Calculated properties

When sphalerite (ZnS) (ε_biax = +3% in the (001) plane, all other strains zero) is calculated with PET-OMat-S (machine-learned potential), the total energy per atom referenced to zero strain is 16.26 meV atom⁻¹ and the avg. in-plane stress (+ = tension) is 4.023 GPa.

We ran MACE-MPA-0 (machine-learned potential) on rock-salt NaBr (Fm-3m) (+2% uniaxial strain along [001]) and found that its total energy per atom referenced to zero strain is 1.059 meV atom⁻¹ and its axial stress under uniaxial loading (tensile positive) is 0.588 GPa.